DFT results

1. amorphous SiO2 surface with 4.1 OH groups per nm², band of the rock of CH3 bonded to N (the lower in wavenumber of 2 such; one mode per cell) at the reacting site after the step (O)2Hf(NEtMe)2* + H2O → (O)2Hf(NEtMe)(OH)* + HNEtMe (earlier: Hf(NEtMe)4 binds at O-H and loses NEtMe as HNEtMe, then the grafted group loses NEtMe as HNEtMe to another O-H), slab model with a cell area of 1.5 nm²: r2SCAN+rVV10 (remark: not checked against measurements; one small patch, and a learned potential made the glass; the product may have lower forms) IR intensity per cell from the dynamic dipole normal to the surface 0.1 km/mol